Computed values

| Formula | Space group | Functional | Theoretical VBM–CBM gap [eV] |
|---|---|---|---|
| ScSb$_{3}$S$_{6}$ | R-3, #148 | r²SCAN+rVV10 | 1.84 |